First-principles data

Within SCAN, Cd3MgS2Se2 (P3m1) is found to have a mean electron mass of 0.15 electron masses.
Within PBE+D3, SiP2O7 (P63/m) is found to have an energy of formation of -2.25 eV per atom.